Simulation summary

bare amorphous InGaZnO4, surface Zn atom (bonded to 3 O, and to N of the adsorbate; 1.5 Å below the adsorbate-free surface's top heavy atom) beside intact adsorbed trisilylamine, coverage 0.86 per nm² by HSE06 ΔSCF on r2SCAN+rVV10 geometries (remark: its lab check passed, but had no case like this; one small patch, and a learned potential made the glass; at best metastable, as a reacted form is lower) -> ΔEB(Zn 2p3/2) relative to the substrate line 0.26 eV